Simulation summary

orthorhombic NbTaN2 (space group #25) / PBE / density of states within about 0.2 eV of the Fermi level 0.061 states/eV per atom / shear modulus (Hill average) 226.6 GPa / Young's modulus (Hill average) 550.8 GPa / Poisson's ratio (Hill average) 0.215 / longitudinal speed of sound in a polycrystal 7.389 km/s / transverse speed of sound in a polycrystal 4.451 km/s
monoclinic V2Ti2Si3Ge (space group #6), -1% strain applied along the [010] axis / r2SCAN / density of states within about 0.2 eV of the Fermi level 0.628 states/eV per atom / energy relative to the unstrained cell 0.873 meV/atom / uniaxial stress, positive in tension -1.980 GPa